r²SCAN run on C (space group Fd-3m), ordered alloy with Ga on 1 of 16 C sites, neutral C15Ga cell of symmetry F-43m (remark: good to about 1 Å³) finished: volume change per Ga atom (from the pure host) = 12.1 Å³